1. (10-10)-oriented L11 CuNi surface, 4.2 Å thick: LDA work function 5.22 eV
2. (010)-oriented PtRu5 surface in Pmmn, orthorhombic, 12.9 Å thick: r²SCAN work function 5.19 eV